Calculations on one N atom on suspended graphene with a hexagonal hexavacancy whose 6 edge carbons are substituted with O with transition-state theory on rev-vdW-DF2 on r2SCAN+rVV10 geometries (remark: not checked against measurements; bonds of the sheet break open; only between two bound sites, not for getting free; leaving the opening costs more; rough, by a factor of ten or more; no tunnelling) yield a log10 of the rate of crossing the barrier through the sheet in s⁻¹ (from where it lands, 25 °C) of 6.5 and a log10 of the rate of crossing the barrier through the sheet in s⁻¹ (from where it lands, 400 °C) of 10.1.

Calculations on one F atom on free-standing graphene with a six-atom hole (one ring) whose 6 rim atoms are replaced by N with transition-state theory on r2SCAN+rVV10 (remark: not checked against measurements; rough, by a factor of ten or more; no tunnelling) yield a log10 of the rate of crossing the barrier through the sheet in s⁻¹ (from where it lands, 25 °C) of 0.0, a log10 of the prefactor for crossing the barrier through the sheet in s⁻¹ (from where it lands, 25 °C) of 14.2, a log10 of the rate of crossing the barrier through the sheet in s⁻¹ (from where it lands, 400 °C) of 7.7 and a log10 of the prefactor for crossing the barrier through the sheet in s⁻¹ (from where it lands, 400 °C) of 14.0.

Calculations on one H atom on suspended 1H-WSe2 monolayer with a closest-spaced top–bottom pair of Se vacancies with transition-state theory on RPBE-D3(0) on r2SCAN+rVV10 geometries (remark: not checked against measurements; only between two bound sites, not for getting free; rough, by a factor of ten or more; no tunnelling) yield a log10 of the rate of crossing the barrier through the sheet in s⁻¹ (from where it lands, 25 °C) of 2.9 and a log10 of the rate of crossing the barrier through the sheet in s⁻¹ (from where it lands, 400 °C) of 8.6.

With transition-state theory on RPBE-D3(0) on r2SCAN+rVV10 geometries, we obtain for one F atom interacting with a free-standing 1H-WSe2 monolayer containing one V_Se on its top face (remark: not checked against measurements; bonds of the sheet break open; the atom probably desorbs more easily than it passes; rough, by a factor of ten or more; no tunnelling) a log10 of the rate of crossing the barrier through the sheet in s⁻¹ (from where it lands from above, 25 °C) of -68.9 and a log10 of the rate of crossing the barrier through the sheet in s⁻¹ (from where it lands from above, 400 °C) of -23.4.

With transition-state theory on RPBE-D3(0) on r2SCAN+rVV10 geometries, we obtain for one Cl atom on free-standing graphene with a single C vacancy whose 3 rim atoms are replaced by N (remark: not checked against measurements; bonds of the sheet break open; the atom probably desorbs more easily than it passes; rough, by a factor of ten or more; no tunnelling) a log10 of the rate of crossing the barrier through the sheet in s⁻¹ (from where it lands, 25 °C) of -81.4 and a log10 of the rate of crossing the barrier through the sheet in s⁻¹ (from where it lands, 400 °C) of -29.4.

Calculations on one H atom on free-standing monolayer h-BN with a Stone-Wales defect (the relaxed defect's two sides differ, and one is called the upper) with transition-state theory on HSE06-D3(BJ) on r2SCAN+rVV10 geometries (remark: not checked against measurements; the atom heals the defect; the atom probably desorbs more easily than it passes; rough, by a factor of ten or more; no tunnelling) yield a log10 of the rate of crossing the barrier through the sheet in s⁻¹ (from where it lands from above, 25 °C) of -13.2 and a log10 of the rate of crossing the barrier through the sheet in s⁻¹ (from where it lands from above, 400 °C) of 1.6.

Calculations on one Ne atom on free-standing graphene with a four-atom hole (one C and its three neighbours) with transition-state theory on HSE06-D3(BJ) on r2SCAN+rVV10 geometries (remark: not checked against measurements; rough, by a factor of ten or more; no tunnelling) yield a log10 of the rate of crossing the barrier through the sheet in s⁻¹ (per opening, from the gas at 1 bar, 25 °C) of -21.2 and a log10 of the rate of crossing the barrier through the sheet in s⁻¹ (per opening, from the gas at 1 bar, 400 °C) of -6.0.

Calculations on one Br atom on free-standing graphene with a six-atom hole (one ring) whose 6 rim atoms each carry one H with transition-state theory on HSE06-D3(BJ) on r2SCAN+rVV10 geometries (remark: not checked against measurements; the atom probably desorbs more easily than it passes; rough, by a factor of ten or more; no tunnelling) yield a log10 of the rate of crossing the barrier through the sheet in s⁻¹ (from where it lands, 25 °C) of -30.8 and a log10 of the rate of crossing the barrier through the sheet in s⁻¹ (from where it lands, 400 °C) of -7.2.

Calculations on a lone Se atom on free-standing monolayer h-BN with one B vacancy whose 3 bordering atoms are exchanged for O with transition-state theory on rev-vdW-DF2 on r2SCAN+rVV10 geometries (remark: not checked against measurements; bonds of the sheet break open; the atom probably desorbs more easily than it passes; rough, by a factor of ten or more; no tunnelling) yield a log10 of the rate of crossing the barrier through the sheet in s⁻¹ (from where it lands, 25 °C) of -44.4 and a log10 of the rate of crossing the barrier through the sheet in s⁻¹ (from where it lands, 400 °C) of -13.2.

Calculations on one N atom on suspended 1H-MoS2 monolayer with a closest-spaced top–bottom pair of S vacancies with transition-state theory on RPBE-D3(0) on r2SCAN+rVV10 geometries (remark: not checked against measurements; bonds of the sheet break open; only between two bound sites, not for getting free; leaving the opening costs more; rough, by a factor of ten or more; no tunnelling) yield a log10 of the rate of crossing the barrier through the sheet in s⁻¹ (from where it lands, 25 °C) of 7.9 and a log10 of the rate of crossing the barrier through the sheet in s⁻¹ (from where it lands, 400 °C) of 10.8.

With transition-state theory on HSE06-D3(BJ) on r2SCAN+rVV10 geometries, we obtain for one Ar atom on a free-standing graphene sheet bearing a Stone–Wales defect (remark: not checked against measurements; bonds of the sheet break open; rough, by a factor of ten or more; no tunnelling) a log10 of the rate of crossing the barrier through the sheet in s⁻¹ (per opening, from the gas at 1 bar, 25 °C) of -242.3 and a log10 of the rate of crossing the barrier through the sheet in s⁻¹ (per opening, from the gas at 1 bar, 400 °C) of -104.2.